Si2 W1 (I4/mmm), C atoms randomly occupying interstitial sites, N_defects/N_sites = 3.2/100
functional: PBEsol
remark: the interstitials may not be on their most stable site
minimum interatomic distance r_min for C-C pairs: 2.71 Å
minimum C–W nearest-neighbor distance: 2.02 Å
minimum C–Si nearest-neighbor distance: 1.82 Å
minimum interatomic distance r_min for W-W pairs: 3.07 Å
minimum W–Si nearest-neighbor distance: 2.44 Å
minimum interatomic distance r_min for Si-Si pairs: 2.46 Å

structurally amorphous Mo54Si36C10, quenched from the melt
functional: PBEsol
remark: a learned potential made the glass
separation of the closest pair of C atoms: 2.67 Å
d_min(C–Si): 1.88 Å
d_min(C–Mo): 1.99 Å
separation of the closest pair of Si atoms: 2.28 Å
d_min(Si–Mo): 2.34 Å
separation of the closest pair of Mo atoms: 2.47 Å

Rh (Fm-3m), C atoms randomly occupying interstitial sites, N_defects/N_sites = 12.0/100
functional: PBEsol
minimum interatomic distance r_min for C-C pairs: 2.76 Å
minimum C–Rh nearest-neighbor distance: 1.89 Å
minimum interatomic distance r_min for Rh-Rh pairs: 2.55 Å

CoSi2 (Fm-3m), randomly placed C atoms on Si sites, 5.8 per 100 lattice sites, or 9% of the Si sites
functional: PBEsol
remark: many defects may have changed form on relaxing; not fully relaxed
minimum interatomic distance r_min for C-C pairs: 2.85 Å
minimum C–Co nearest-neighbor distance: 1.82 Å
minimum C–Si nearest-neighbor distance: 1.91 Å
minimum interatomic distance r_min for Co-Co pairs: 2.46 Å
minimum Co–Si nearest-neighbor distance: 2.17 Å
minimum interatomic distance r_min for Si-Si pairs: 2.37 Å

amorphous Ti36Al54C10, melt-quenched
functional: PBEsol
remark: some light atoms bonded to each other; a learned potential made the glass
separation of the closest pair of C atoms: 1.42 Å
d_min(C–Ti): 1.99 Å
d_min(C–Al): 1.95 Å
separation of the closest pair of Ti atoms: 2.54 Å
d_min(Ti–Al): 2.50 Å
separation of the closest pair of Al atoms: 2.45 Å

structurally amorphous Cu65C35, quenched from the melt
functional: PBEsol
remark: some light atoms bonded to each other; not fully relaxed; a learned potential made the glass
separation of the closest pair of C atoms: 1.28 Å
d_min(C–Cu): 1.82 Å
separation of the closest pair of Cu atoms: 2.33 Å

structurally amorphous TiC, quenched from the melt
functional: PBEsol
remark: some light atoms bonded to each other; not fully relaxed; a learned potential made the glass
separation of the closest pair of C atoms: 1.38 Å
d_min(C–Ti): 1.94 Å
separation of the closest pair of Ti atoms: 2.50 Å